First-principles data

Compound, System, Theory, Remark, Enthalpy at 298 K relative to the separated reactants [kJ/mol]
the reactant complex of the gas-phase protolysis RhF6 + CH3SH → Rh(CH3S)F5 + HF, quartet, r²SCAN-D4//ωB97X-D3(BJ), not checked against measurements, -123.8